Simulation summary

the (001) IrGe4 surface (Ccce, orthorhombic) (8.5 Å thick film) was studied in optB88-vdW (remark: doubtful: it includes the strain energy of another functional's geometry), where its specific surface energy equals 1.12 J/m^2.

Within PBEsol, the (010) MgSnZn2O4 surface (Cm, monoclinic) (5.0 Å thick film) is found to have a specific surface energy of 0.59 J/m^2.